First-principles data

With r²SCAN+rVV10, we obtain for the etch step F(g) → F (on the site's own Ge), with the surface's Si-Si and Ge-F parted, and Si-F formed (the first reaction of F• near the Ge-Si back bond of (*Si)GeF3; once the site has reacted with 2 F2; Ge in place of the reacting Si atom) on (2×1) Si(100) with F on every dimer atom, one each (periodic surface cell, 1.18 nm² in area) a length of the newly formed Ge-F bond in the product of 1.70 Å.

Calculations on the reaction Si-O + CH3OH → Si-OCH3 + H-O of one molecule with one Si-O bond in amorphous SiOCN with 11% H (modelled as Si40O40N18C10H14) (at one 1.62 Å bond picked as typical, with the attacked Si bonded to 2 O and 2 N, and the leaving O to 2 Si at an angle of 130° to the bond, at the transition state) with r²SCAN+rVV10 (remark: the glass is a bond-switching model) yield a QTAIM charge of the attacked Si center of 3.16 e, an atoms-in-molecules (AIM) net charge of the leaving oxygen of -1.51 e, a Bader charge of the oxygen from the molecule of -1.36 e and a net atomic charge of the transferred H from Bader analysis of 0.65 e.

With HSE06-D3(BJ)//r²SCAN+rVV10, we obtain for the reaction N-H* + FeCp2 → N-Fe(C5H5)* + CpH (first ligand exchange) on β-Si3N4 (0001) surface with NH2 and NH densities of 6.0 and 6.0 nm⁻², respectively (slab model with a 1.50 nm² lateral cell) (remark: r2SCAN+rVV10 missed its lab check on barriers; a spin crossing wasn't calculated; its electronic state is in doubt) an activation energy with respect to the adsorbed reactant of 2.62 eV, an energy of the transition state above the separated reactants of 2.05 eV, an E_b,rev referenced to the adsorbed products of 0.96 eV and an overall reaction barrier, maximum energy rise from any state to a subsequent state, including product desorption of 2.62 eV.

Calculations on an In atom (neighbours O at 2.11, 2.11, 2.12, 2.18 and 2.18 Å; nearest metal Zn at 3.02 Å; 2.19 Å from the defect) at an O vacancy (charge +2; the missing O was bonded to 2 In and 2 Zn; nearest metals Zn at 2.1 Å, In at 2.2 Å, In at 2.3 Å, Zn at 2.4 Å and Zn at 3.2 Å) in non-crystalline In–Ga–Zn oxide with [In]:[Ga]:[Zn] = 5:1:6 with LAK on r²SCAN geometries (remark: such values missed their lab check, which had only other elements; a learned potential made the glass) yield a quadrupole coupling constant C_Q of ¹¹⁵In of 239 MHz and a η_Q of 0.67.

With r²SCAN+rVV10, we obtain for the reaction O-H* + Ti(OiPr)4 → O-Ti(OiPr)3* + iPrOH (first ligand exchange) on hydroxylated β-Ga2O3(010), with 5.8 terminal OH and 5.8 bridging OH per nm² (1.37 nm² cell) (remark: crowded by its periodic images) a zero-point correction to E_a from the adsorbed state of -0.09 eV and a difference in zero-point energy between the transition state and the separated reactants of -0.10 eV.

With r²SCAN, we obtain for decohesion between adjacent (111) planes in PbS (lead monosulfide) in No. 225 (stepped fracture surface, in-plane cell vectors of 8.45 and 8.45 Å at 60° to each other) (remark: not checked against measurements; may depend on the slab's thickness) a relaxed W_sep (two-surface total, lowest-energy r2SCAN geometry found) of 0.758 J/m2.

Calculations on Mo_i in Si2CN4 (silicon carbodiimide nitride) in No. 41 with r²SCAN (remark: the spin is unsure; a lower state may be missing) yield a number of unpaired electrons per defect of charge -3 of 1, a number of unpaired electrons per defect of charge -4 of 2, a Mo local moment for q = +3 (PAW sphere) of 2.58 Bohr magnetons, a Mo local moment for q = +1 (PAW sphere) of 0.77 Bohr magnetons, a Mo local moment for q = -1 (PAW sphere) of 0.87 Bohr magnetons and a Mo local moment for q = -2 (PAW sphere) of 1.59 Bohr magnetons.

With DD-PBE0 on HSE06 geometries, we obtain for a nearest-neighbor Cl_O–Ta_Zr pair in baddeleyite (zirconium(IV) oxide) (charge 0, spin 1, on the O site with 3 Zr at a mean 2.09 Å, about C1 symmetry, nucleus: Zr with 7 O at 2.05 to 2.28 Å, 3.19 Å from the atom with the most spin) (remark: not checked against measurements; the sign means little, as η is near 1) a C_Q(⁹¹Zr) of -10.2 MHz.

Calculations on 4H-SiC(0001), with one H on each top Si atom, after replacing 9.2 H per nm² by Br (0.98 nm² cell) with r²SCAN+rVV10 (remark: a rebuilt layer, which a real surface needn't reach; on the hexagonally stacked one of this polytype's two terraces) yield a number of severed backbonds in the slab cell of 12.

Calculations on an O atom (neighbours Ga at 1.87 Å (which has 5 O), Ga at 1.92 Å (4 O), In at 2.33 Å (6 O), In at 2.45 Å (6 O); 1.84 Å from the defect) at an O vacancy (charge +2; the missing O was bonded to 3 In and 1 Ga; nearest metals In at 2.1 Å, Ga at 2.4 Å, In at 2.5 Å, In at 2.7 Å and Ga at 3.3 Å) in amorphous In-Ga oxide (In:Ga = 3:1) (1 eV broadening, energy scale calibrated to ZnO's measured peak) with r²SCAN with a full core hole (remark: not checked against measurements; a learned potential made the glass) yield an O K-edge XAS peak cross-section (1st of 3 peaks) of 1.21 Mb, an oxygen K-edge photoabsorption cross section at peak 2 of 3 of 0.63 Mb and a photoabsorption cross-section σ at the 3rd of 3 O K-edge peaks of 0.84 Mb.

With PBEsol ΔSCF on r²SCAN+rVV10 geometries, we obtain for a surface Ge atom (bonded to 3 Si, and to Si of the adsorbate; 0.4 Å below the adsorbate-free surface's top heavy atom) beside reacted SiH2Cl2 (split into ClH2Si (on Ge) and Cl (on Si)) on bare Si0.5Ge0.5(100) in the p(2×2) buckled-dimer reconstruction (surface coverage 0.82 nm⁻²) (remark: its lab check passed, but had no case like this; one random arrangement of the alloy; a 3p hole stands in for the 3d one; other products may be lower) a BE(Ge 3d5/2) relative to E_vac of the surface prior to adsorption (single-line experimental calibration) of 34.06 eV and a Ge 3d5/2 binding energy shift relative to the substrate peak of 0.13 eV.

With r²SCAN+rVV10, we obtain for layered hexagonal GaN doped with 8.33 cat% In, held flat (lattice-matched in plane to wurtzite (0001), biaxially strained by -2%, one SQS supercell (Ga44In4N48)) a cell volume per cation of 23.88 Å³, an axial ratio of 1.777 and an average biaxial film stress σ_f (compressive negative) of -19.9 GPa.

Calculations on the gas-phase formation of NbH3F2 and SiH3F from NbH2F3 and SiH4 via ligand exchange with CCSD(T)//ωB97X-D3(BJ) (remark: not checked against measurements) yield a 298 K reaction enthalpy of -8.2 kJ mol⁻¹.

With binary-encounter-Bethe (BEB) theory on G0W0 levels//ωB97X-D3(BJ), we obtain for gaseous Rh(CO)3(NO) (name: tricarbonyl(nitrosyl)rhodium) (remark: not checked against measurements) a total ionisation cross section σ_ion for 70 eV electrons of 17.7 Å², a total ionisation cross section σ_ion for 100 eV electrons of 18.0 Å², a total ionisation cross section σ_ion for 200 eV electrons of 15.3 Å², a total ionisation cross section σ_ion for 500 eV electrons of 9.53 Å² and a total ionisation cross section σ_ion for 1000 eV electrons of 5.92 Å².

Calculations on the interstitial-substitutional O-P pair (P on the Ru site) in Ru (elemental ruthenium) in No. 194 (96-atom host supercell, defects separated by 1.66 Å, no host atom adjacent to both, 3 ruthenium atoms next to the oxygen) with r²SCAN yield a change in relaxation volume upon pair formation of -2.8 Å³, a largest shift in position of any host atom of 0.11 Å, a QTAIM atomic charge q(O) of -1.27 e, a shortest oxygen-ruthenium distance of 2.04 Å, a QTAIM atomic charge q(P) of 0.55 e and a shortest phosphorus-ruthenium distance of 2.27 Å.

With r²SCAN, we obtain for a Zn atom (bonded to 4 O; 2.76 Å from the defect) at an O vacancy (charge +2; the missing O was bonded to 1 Ga and 3 Zn; nearest metals Zn at 2.5 Å, Zn at 2.7 Å, Zn at 2.8 Å, Zn at 2.9 Å and Ga at 3.0 Å) in amorphous Ga-Zn mixed oxide with a molar Ga-to-Zn ratio of 1:2 (remark: not checked against measurements; a learned potential made the glass; includes a lasting rearrangement of the glass; without the cell's charged background, about 0.2 eV higher per unit of positive charge; with the core hole its sign may differ) a Zn 1s binding energy shift without final-state effects, relative to the Zn average in the defect-free film of 0.00 eV and an initial-state chemical shift of the Zn 1s XPS binding energy from the same atom's defect-free value of -0.34 eV.

Calculations on Sn_Ga point defect close to the interface of amorphous HfO2 on amorphous InGaZnO4 (5-coordinated site (all O) in amorphous InGaZnO4, 1.1 Å away from interface 1) with r²SCAN (remark: one site in one model; shallow levels aren't counted; a lower state of another sort isn't counted) yield a Fermi-level-independent charge state in the band gap of amorphous InGaZnO4 of 1 e.

Calculations on an O vacancy near the interface of SiO2 on the polar faces of 4H-SiC (model 3) (3.2 Å into the amorphous SiO2 from interface 1, the Si face, (0001), of 4H-SiC against SiO2, at a site bonded to 2 Si) with TASK (remark: one site in one model; one charge is only metastable; the same calculation in HSE06 missed its lab check) yield an ε(+2/0) − E_VBM, 4H-SiC of -0.49 eV, an ε(+1/0) − E_VBM, 4H-SiC of -1.32 eV, an ε(0/-1) − E_VBM, 4H-SiC of 5.79 eV, an ε(0/-2) − E_VBM, 4H-SiC of 4.65 eV and an ε(-1/-2) − E_VBM, 4H-SiC of 3.51 eV.

With G0W0@ωB97X-D3(BJ)//ωB97X-D3(BJ), we obtain for gaseous SnCl4(SMe2) (name: tetrachloro(dimethyl sulfide)tin) (remark: not checked against measurements) an electron binding energy of occupied level 8, numbered downward from the highest with degenerate levels taken together of 13.9 eV, an electron binding energy of occupied level 9, numbered downward from the highest with degenerate levels taken together of 14.1 eV, an electron binding energy of occupied level 10, numbered downward from the highest with degenerate levels taken together of 15.5 eV, an electron binding energy of occupied level 11, numbered downward from the highest with degenerate levels taken together of 15.9 eV, an electron binding energy of occupied level 12, numbered downward from the highest with degenerate levels taken together of 16.4 eV and an electron binding energy of occupied level 13, numbered downward from the highest with degenerate levels taken together of 17.1 eV.

Calculations on a nearest-neighbor As_C–H_i pair in cubic diamond (carbon) (net magnetization 1 μB (q = +1), 0 μB (q = 0), metastable geometry for q = +1) with HISS (remark: the pair isn't bound at some charges; such values missed their lab check) yield an E_em for electron capture at q = +1 (vertical, if radiative) of 3.02 eV, a vertical photoionization energy for electron emission from charge state 0 of 4.08 eV, an E_em for hole capture at q = 0 (vertical, if radiative) of 1.94 eV and a vertical photoionization energy for hole emission from charge state +1 of 3.00 eV.

Calculations on a nearest-neighbor Hf_Al–V_N pair in 2H-aluminium nitride (spin state with total moment 2 μB for defect charge 0 and 1 μB for defect charge -1) with DD-r²SCAN (remark: such values missed their lab check) yield a full width at half maximum of the emission band at 0 K for electron capture at charge 0 of 0.51 eV and an emission FWHM at 0 K for hole capture in charge state -1 of 0.53 eV.

Calculations on gaseous Mg(OH)(acac)⁻ (doublet, anion of: (acetylacetonato)(hydroxo)magnesium) with ωB97X-D3(BJ) yield a minimum Mg–O distance between central atom and ligand of 1.865 Å, a largest Mg–O separation between centre and ligand of 1.902 Å, a smallest oxygen–magnesium–oxygen angle of 103 degrees and a widest angle at magnesium between two Mg–O bonds of 129 degrees.

Calculations on [GeOCl(OH)]²⁻ in aqueous solution (trig. pyramidal, 2S + 1 = 1) with B3LYP-D4/C-PCM with no outer waters yield a largest harmonic wavenumber of 3776 cm⁻¹.

With r²SCAN, we obtain for Os_Zr in ZrB2 (zirconium boride) in No. 191 (chemical-potential range limited by precipitation of the pure elements or by vacancies forming spontaneously, without other compounds as competing phases) (remark: not checked against measurements; may not be converged with the cell's size) a defect formation energy of dissolved Os, Zr-rich chemical potentials, bulk Os reference of 5.34 eV and a defect formation energy of dissolved Os, B-rich chemical potentials, bulk Os reference of 2.14 eV.

With HSE06 on r²SCAN geometries, we obtain for a Zn atom (bonded to 4 O; 3.61 Å from the defect) at interstitial H (charge -1; as H on metal; nearest metals Zn at 1.8 Å, In at 1.9 Å, Zn at 2.3 Å, Zn at 2.9 Å and In at 3.5 Å) in amorphous In-Zn oxide (In:Zn = 2:1) (remark: such values missed their lab check; a learned potential made the glass; usually not the lowest form at this charge; the sign means little, as η is near 1) a ⁶⁷Zn NQCC (C_Q) of -21.2 MHz.

Calculations on the surface reaction AlH(CH3)2(ads) → Al(CH3)2(ads) + H(ads) on Al/Co-terminated CoAl(110) initially covered with CH3 at 6.6 per nm² (slab area 0.91 × 10⁻¹⁴ cm² per cell) with harmonic transition-state theory on r²SCAN+rVV10//rev-vdW-DF2 (remark: the same calculation in rev-vdW-DF2 missed its lab check on clean surfaces' barriers; the layer rearranges into a higher form than its reference, and a lower one may exist; the slab's lower magnetic state isn't used) yield a log10 of the forward rate constant in s⁻¹ at 200 °C of 9.8, a log10 of the forward rate constant in s⁻¹ at 300 °C of 10.2 and a log10 of the forward rate constant in s⁻¹ at 400 °C of 10.5.

With r²SCAN, we obtain for Ni_Y in C-type yttrium sesquioxide (6-fold O-coordinated Y site, mean distance 2.28 Å, total magnetic moment 0 μB for q = +1 and 1 μB for q = 0) (remark: a lower electronic state was found; such values missed their lab check) a full width at half maximum of the emission band at 0 K for electron capture at charge +1 of 0.52 eV.

With LAK with a full core hole on r²SCAN geometries, we obtain for an O atom (neighbours Ga at 1.85 Å (which has 4 O), Zn at 1.91 Å (4 O), Zn at 1.98 Å (4 O), Zn at 2.40 Å (4 O)) in amorphous Ga-Zn mixed oxide with a molar Ga-to-Zn ratio of 1:5 (sample 5, generated by quenching, no defect introduced, smeared by 1 eV, energy axis anchored to the peak position measured for ZnO) (remark: not checked against measurements; a learned potential made the glass) an O K-edge XAS peak cross-section (1st of 4 peaks) of 1.16 Mb, an oxygen K-edge photoabsorption cross section at peak 2 of 4 of 0.73 Mb, a photoabsorption cross-section σ at the 3rd of 4 O K-edge peaks of 0.52 Mb and a cross section at the 4th of 4 maxima in the O K-edge XANES of 0.41 Mb.

With harmonic transition-state theory on rev-vdW-DF2, we obtain for the dissociation step *Co(PF3)3 → *Co(PF3)2 + *PF3 on the (110) facet of CoSi2 terminated by both Co and Si (remark: this method missed its lab check on barriers) a log10 of the forward rate constant in s⁻¹ at 200 °C of 3.9, a log10 of the forward rate constant in s⁻¹ at 300 °C of 5.4, a log10 of the forward rate constant in s⁻¹ at 400 °C of 6.5 and a log10 of the reverse rate constant in s⁻¹ at 300 °C, per site at unit coverages of 2.8.

Calculations on an O atom (bonded to 1 In and 2 Ga at 1.85 to 2.24 Å) in amorphous In-Ga mixed oxide with a molar In-to-Ga ratio of 1:1 (quenched structure 6, no defects) with r²SCAN (remark: such values missed their lab check; a learned potential made the glass) yield a C_Q(¹⁷O) of -4.48 MHz and a η_Q of 0.71.

With HSE06, we obtain for a Si dangling bond (backed by two O and one Si) near the interface of SiO2 on Si(110) (1.4 Å into the amorphous SiO2 from interface 1, total charge 0, reaction: Si-F + H2O → Si-OH + HF) (remark: one path at one site in one model; the products have a lower arrangement; not checked against measurements) a ΔE of the final state (reference: passivated site alone at q = 0 and free H2O) of 0.87 eV.

With r²SCAN+rVV10//rev-vdW-DF2, we obtain for the elementary step cyclo[CCHCH2CH2CHCHCHCH]* → cyclo[CCHCH2CHCHCHCHCH]* + H* on the Al/Cu-terminated θ-CuAl2(101) surface (remark: not checked against measurements) a reaction energy with each species adsorbed separately of 0.06 eV.